Simulation summary

| Crystal | Case | Functional | Remark | Thermodynamic threshold (T = 0 K) [eV] |
|---|---|---|---|---|
| gas-phase EI fragmentation AsF2Br + e⁻ → [AsFBr]⁺ + F + 2e⁻ | - | ωB97M-V//ωB97X-D3(BJ) | not checked against measurements | 13.34 |
| gas-phase dissociative ionization e⁻ + InMe(NiPr2) → In(NiPr2)⁺ + CH3 + 2 e⁻ | - | r2SCAN-D4//ωB97X-D3(BJ) | not checked against measurements | 7.21 |
| InH2⁻ + OH channel of dissociative attachment to InH2(OH) in the gas phase | - | r2SCAN-D4//ωB97X-D3(BJ) | not checked against measurements | 2.50 |
| gas-phase dissociative ionization e⁻ + Rh(thd)(CO) → Rh(thd)⁺ + CO + 2 e⁻ | thd: 2,2,6,6-tetramethyl-3,5-heptanedionato | B2GP-PLYP-D3(BJ)//ωB97X-D3(BJ) | not checked against measurements | 9.22 |